Calculated properties

r²SCAN shifted to the HSE06 gap run on ZnK2SiO4 (Pca21) finished: optical absorption edge at 1 μm⁻¹ (direct transitions only) = 5.98 eV, computed E_onset − E_g = 0.51 eV, optical absorption edge at 10 μm⁻¹ (direct transitions only) = 6.76 eV, optical absorption coefficient for vertical transitions at a wavelength of 589 nm = 0.00 per μm, ideal PCE at 0.5 μm absorber thickness (direct transitions only) = 0.0 %
r²SCAN shifted to the HSE06 gap run on CdAsO2F (P21/m) finished: optical absorption edge at 1 μm⁻¹ (direct transitions only) = 3.70 eV, computed E_onset − E_g = 0.26 eV, optical absorption edge at 10 μm⁻¹ (direct transitions only) = 5.68 eV, optical absorption coefficient for vertical transitions at a wavelength of 589 nm = 0.00 per μm, ideal PCE at 0.5 μm absorber thickness (direct transitions only) = 0.6 %
r²SCAN shifted to the HSE06 gap run on CuAu2F8 (P21/c) finished: optical absorption edge at 1 μm⁻¹ (direct transitions only) = 3.82 eV, computed E_onset − E_g = 0.02 eV, optical absorption edge at 10 μm⁻¹ (direct transitions only) = 3.85 eV, optical absorption coefficient for vertical transitions at a wavelength of 589 nm = 0.00 per μm, ideal PCE at 0.5 μm absorber thickness (direct transitions only) = 0.2 %
r²SCAN shifted to the HSE06 gap + spin-orbit coupling run on Be2CsSbBr8 (R-3) finished: optical absorption edge at 1 μm⁻¹ (direct transitions only) = 3.24 eV, computed E_onset − E_g = 0.03 eV, optical absorption edge at 10 μm⁻¹ (direct transitions only) = 3.35 eV, optical absorption coefficient for vertical transitions at a wavelength of 589 nm = 0.00 per μm, ideal PCE at 0.5 μm absorber thickness (direct transitions only) = 2.6 %